According to DD-PBE0 on HSE06 geometries, the Zr_Al–N_i complex in AlN (charge -1, spin 1/2, about C1 symmetry, nucleus: N with 2 Al at 1.78 to 1.89 Å and 1 Zr at 2.04 Å, part of the defect and with the most spin) (remark: this charge is never the stable one) has an isotropic ¹⁴N hyperfine coupling a of 26.3 MHz, an axial ¹⁴N hyperfine coupling b (A∥ = a + 2b) of 21.1 MHz, a quadrupole coupling eQVzz/h of ¹⁴N of 3.33 MHz and a net spin on the atom (in its Voronoi cell) of 0.419 electrons.
At the TASK on r2SCAN geometries level, thallium-doped 4H-SiC (P6_3mc) with [Tl_C] = 7.6×10²⁰ cm⁻³ (1.56% of that sublattice) (ordered array of neutral impurities on hexagonal (h) sites, 4 nearest-neighbor Si, pure host's r2SCAN lattice, local symmetry 3m, spin-orbit coupling neglected) (remark: not checked against measurements; another form is close in energy, and other methods may prefer it; one dopant per cell can't show mixed charge states) shows a number of free carriers per dopant in the host's bands of 0.00.